{"compound": "monoclinic ZrO2", "system": "Mn_Zr, charge -2, spin 5/2, about C1 symmetry, nucleus: O with 3 Zr at 2.11 to 2.20 Å and 1 Mn at 2.23 Å, 2.23 Å from the atom with the most spin, mean of 2 alike", "method": "DD-PBE0 on HSE06 geometries", "isotropic part of the ¹⁷O hyperfine tensor [MHz]": -6.04, "axial component of the ¹⁷O hyperfine tensor, (A∥ − A_iso)/2 [MHz]": -0.92, "¹⁷O quadrupole coupling constant [MHz]": -0.67, "site spin magnetisation (Voronoi-cell integration) [electrons]": 0.036}
{"compound": "hafnon (HfSiO4)", "system": "Sc_Hf, charge +1, spin 1, about C1 symmetry, nucleus: O with 1 Si at 1.60 Å, 1 Hf at 2.19 Å and 1 Sc at 2.29 Å, 2.73 Å from the atom with the most spin", "method": "PBEsol on HSE06 geometries", "remark": "a lower, rearranged state exists", "isotropic part of the ¹⁷O hyperfine tensor [MHz]": -3.96, "axial component of the ¹⁷O hyperfine tensor, (A∥ − A_iso)/2 [MHz]": -4.69, "site spin magnetisation (Voronoi-cell integration) [electrons]": 0.119}
{"compound": "sapphire (Al2O3)", "system": "Cl_O–Si_Al pair, charge +1, spin 1/2, about C1 symmetry, nucleus: O with 1 Si at 1.73 Å and 3 Al at 1.87 to 2.18 Å, 1.73 Å from the atom with the most spin", "method": "PBEsol on HSE06 geometries", "remark": "this charge is never the stable one", "isotropic part of the ¹⁷O hyperfine tensor [MHz]": -77.7, "axial component of the ¹⁷O hyperfine tensor, (A∥ − A_iso)/2 [MHz]": -6.98, "¹⁷O quadrupole coupling constant [MHz]": -3.12, "site spin magnetisation (Voronoi-cell integration) [electrons]": 0.048}
{"compound": "cubic magnesium oxide (MgO)", "space_group": "Fm-3m, no. 225", "system": "N_O–H_i pair, charge +1, spin 1/2, about Cs symmetry, nucleus: O with 6 Mg at 2.10 to 2.16 Å and 1 H at 2.15 Å, 2.91 Å from the atom with the most spin, mean of 2 alike", "method": "r2SCAN on HSE06 geometries", "remark": "in a test radical the isotropic part was over 25% off the all-electron value", "isotropic part of the ¹⁷O hyperfine tensor [MHz]": -3.72, "axial component of the ¹⁷O hyperfine tensor, (A∥ − A_iso)/2 [MHz]": -4.78}
{"compound": "m-HfO2", "system": "C_O–Nb_Hf pair, charge 0, spin 1/2, on the O site with 4 Hf at a mean 2.20 Å, about C1 symmetry, nucleus: O with 3 Hf at 2.14 to 2.24 Å and 1 Nb at 2.23 Å, 2.53 Å from the atom with the most spin", "method": "PBEsol on HSE06 geometries", "remark": "this charge is never the stable one", "isotropic part of the ¹⁷O hyperfine tensor [MHz]": -22.8, "axial component of the ¹⁷O hyperfine tensor, (A∥ − A_iso)/2 [MHz]": -11.5, "¹⁷O quadrupole coupling constant [MHz]": -1.71, "site spin magnetisation (Voronoi-cell integration) [electrons]": 0.074}
{"compound": "alpha-quartz SiO2", "space_group": "P3221", "system": "As on Si's site next to Ga on Si's site, charge -1, spin 1/2, about C1 symmetry, nucleus: O with 2 Si at 1.60 to 1.61 Å, 4.21 Å from the atom with the most spin", "method": "hybrid DFT (HSE06)", "remark": "this charge is never the stable one", "isotropic part of the ¹⁷O hyperfine tensor [MHz]": -6.30, "axial component of the ¹⁷O hyperfine tensor, (A∥ − A_iso)/2 [MHz]": -1.95, "¹⁷O quadrupole coupling constant [MHz]": -4.88, "nuclear quadrupole coupling asymmetry η": 0.40, "site spin magnetisation (Voronoi-cell integration) [electrons]": 0.011, "s-projected spin magnetization within the atom's PAW sphere [electrons]": 0.001}
{"compound": "rutile GeO2", "space_group": "P42/mnm, no. 136", "system": "F_O–V_O pair, charge 0, spin 1/2, about C2v symmetry, nucleus: O with 3 Ge at 1.85 to 1.87 Å, 1.87 Å from the atom with the most spin, mean of 2 alike", "method": "r2SCAN on HSE06 geometries", "remark": "in a test radical the isotropic part was over 25% off the all-electron value", "isotropic part of the ¹⁷O hyperfine tensor [MHz]": -57.0, "axial component of the ¹⁷O hyperfine tensor, (A∥ − A_iso)/2 [MHz]": -8.30}
{"compound": "β-Ga2O3", "space_group": "C2/m, no. 12", "system": "Ca_Ga–In_Ga pair, charge 0, spin 1/2, on the Ga site with 6 O at a mean 2.00 Å and the Ga site with 6 O at a mean 2.00 Å, about C1 symmetry, nucleus: O with 2 Ga at 1.90 to 2.06 Å and 1 Ca at 2.32 Å, with the most spin", "method": "PBEsol on HSE06 geometries", "isotropic part of the ¹⁷O hyperfine tensor [MHz]": -24.4, "axial component of the ¹⁷O hyperfine tensor, (A∥ − A_iso)/2 [MHz]": -75.7, "¹⁷O quadrupole coupling constant [MHz]": -6.91, "site spin magnetisation (Voronoi-cell integration) [electrons]": 0.518}
{"compound": "A-type La2O3", "system": "O_i–O_i pair, charge -1, spin 1/2, about C1 symmetry, nucleus: O with 6 O at 2.41 to 2.65 Å and 6 La at 2.53 to 2.72 Å, part of the defect and with the most spin", "method": "hybrid DFT (HSE06)", "remark": "this charge is never the stable one", "isotropic part of the ¹⁷O hyperfine tensor [MHz]": -40.8, "axial component of the ¹⁷O hyperfine tensor, (A∥ − A_iso)/2 [MHz]": -116, "¹⁷O quadrupole coupling constant [MHz]": -13.7, "nuclear quadrupole coupling asymmetry η": 0.10, "site spin magnetisation (Voronoi-cell integration) [electrons]": 0.759, "s-projected spin magnetization within the atom's PAW sphere [electrons]": 0.011}
{"compound": "antiferrodistortive SrTiO3", "system": "Ag_Ti, charge -2, spin 1/2, about Ci symmetry, nucleus: O with 1 Ti at 1.76 Å, 1 Ag at 2.24 Å and 3 Sr at 2.50 to 3.01 Å, 2.24 Å from the atom with the most spin, mean of 2 alike", "method": "hybrid DFT (HSE06)", "remark": "some of the distortion may be the host's own", "isotropic part of the ¹⁷O hyperfine tensor [MHz]": -3.37, "axial component of the ¹⁷O hyperfine tensor, (A∥ − A_iso)/2 [MHz]": -2.24, "¹⁷O quadrupole coupling constant [MHz]": -0.93, "nuclear quadrupole coupling asymmetry η": 0.83, "site spin magnetisation (Voronoi-cell integration) [electrons]": 0.008, "s-projected spin magnetization within the atom's PAW sphere [electrons]": 0.001}
{"compound": "tetragonal ZrSiO4", "space_group": "I41/amd, no. 141", "system": "N_O–P_Si pair, charge +1, spin 1/2, about Cs symmetry, nucleus: O with 1 P at 1.54 Å and 2 Zr at 2.20 to 2.42 Å, 2.43 Å from the atom with the most spin", "method": "hybrid DFT (HSE06)", "isotropic part of the ¹⁷O hyperfine tensor [MHz]": 0.17, "axial component of the ¹⁷O hyperfine tensor, (A∥ − A_iso)/2 [MHz]": -3.56, "¹⁷O quadrupole coupling constant [MHz]": -5.27, "nuclear quadrupole coupling asymmetry η": 0.14, "site spin magnetisation (Voronoi-cell integration) [electrons]": 0.019, "p-projected spin magnetization within the atom's PAW sphere [electrons]": 0.017}
{"compound": "HfZrO4", "space_group": "Pc", "system": "F on O's site next to Ti on Hf's site, polar orthorhombic phase, Hf and Zr in alternate (001) planes, charge -1, spin 1, on the O site with 2 Hf and 1 Zr at a mean 2.11 Å, about C1 symmetry, nucleus: O with 2 Zr at 2.11 to 2.18 Å, 1 Ti at 2.16 Å and 1 Hf at 2.17 Å, 2.16 Å from the atom with the most spin", "method": "PBEsol on HSE06 geometries", "isotropic part of the ¹⁷O hyperfine tensor [MHz]": 2.45, "axial component of the ¹⁷O hyperfine tensor, (A∥ − A_iso)/2 [MHz]": 0.73, "¹⁷O quadrupole coupling constant [MHz]": -0.96, "site spin magnetisation (Voronoi-cell integration) [electrons]": 0.031}
{"compound": "zincite (ZnO)", "system": "Ag_Zn–S_O pair, charge 0, spin 1/2, about C3v symmetry, nucleus: O with 3 Zn at 1.93 to 1.95 Å and 1 Ag at 2.19 Å, 2.19 Å from the atom with the most spin, mean of 3 alike", "method": "r2SCAN on HSE06 geometries", "remark": "in a test radical the isotropic part was over 25% off the all-electron value", "isotropic part of the ¹⁷O hyperfine tensor [MHz]": -18.1, "axial component of the ¹⁷O hyperfine tensor, (A∥ − A_iso)/2 [MHz]": -13.3}